orthorhombic SrBaGe$_3$(001) surface (Cmcm, no. 63), 4.2 Å film / PET-OMAD-S (machine-learned potential) / surface energy per unit area: 0.60 J m⁻²